With ωB97M-V//ωB97X-D3(BJ), we obtain for gaseous BH2I (name: iodoborane) a contribution of iodine 5p atomic orbitals to the molecular orbital that loses an electron on vertical ionization of 92 %, a contribution of hydrogen 1s atomic orbitals to the molecular orbital that loses an electron on vertical ionization of 8 % and an RMS radius of the orbital vacated by vertical ionization of 1.6 angstrom.

Calculations on gaseous GeCl3I (name: trichloroiodogermane) with ωB97M-V//ωB97X-D3(BJ) yield a contribution of iodine 5p atomic orbitals to the molecular orbital that loses an electron on vertical ionization of 92 %, a contribution of chlorine 3p atomic orbitals to the molecular orbital that loses an electron on vertical ionization of 6 % and an RMS radius of the orbital vacated by vertical ionization of 1.7 angstrom.

With ωB97M-V//ωB97X-D3(BJ), we obtain for gaseous CBr3I (name: tribromoiodomethane) a contribution of iodine 5p atomic orbitals to the molecular orbital that loses an electron on vertical ionization of 79 %, a contribution of bromine 4p atomic orbitals to the molecular orbital that loses an electron on vertical ionization of 21 % and an RMS radius of the orbital vacated by vertical ionization of 2.0 angstrom.

Calculations on gaseous MnI(CO)4 (name: tetracarbonyliodomanganese) with ωB97M-V//ωB97X-D3(BJ) yield a contribution of iodine 5p atomic orbitals to the molecular orbital that loses an electron on vertical ionization of 56 %, a contribution of manganese 3d atomic orbitals to the molecular orbital that loses an electron on vertical ionization of 36 % and an RMS radius of the orbital vacated by vertical ionization of 1.9 angstrom.

With ωB97M-V//ωB97X-D3(BJ), we obtain for gaseous TaI5 (name: tantalum pentaiodide) a contribution of iodine 5p atomic orbitals to the molecular orbital that loses an electron on vertical ionization of 100 % and an RMS radius of the orbital vacated by vertical ionization of 2.6 angstrom.

Calculations on gaseous AlBrI2 (name: bromodiiodoaluminium) with ωB97M-V//ωB97X-D3(BJ) yield a contribution of iodine 5p atomic orbitals to the molecular orbital that loses an electron on vertical ionization of 95 %, a contribution of bromine 4p atomic orbitals to the molecular orbital that loses an electron on vertical ionization of 4 % and an RMS radius of the orbital vacated by vertical ionization of 2.6 angstrom.

Calculations on gaseous MgI2 (name: magnesium diiodide) with ωB97M-V//ωB97X-D3(BJ) yield a contribution of iodine 5p atomic orbitals to the molecular orbital that loses an electron on vertical ionization of 99 % and an RMS radius of the orbital vacated by vertical ionization of 2.1 angstrom.